Simulation summary

a collision-limit estimate on ωB97M-V//PBE0-D3(BJ) predicts that the gas-phase reaction [Cu(Me-amd)]2 → 2 Cu(Me-amd) (Me-amd: N,N'-dimethylacetamidinato) (remark: not checked against measurements; unsure, as CCSD(T) disagrees) has a log10 of an upper bound on the high-pressure rate constant in s⁻¹ at 200 °C of -22.2, a log10 of an upper bound on the high-pressure rate constant in s⁻¹ at 300 °C of -14.6 and a log10 of an upper bound on the high-pressure rate constant in s⁻¹ at 400 °C of -9.3.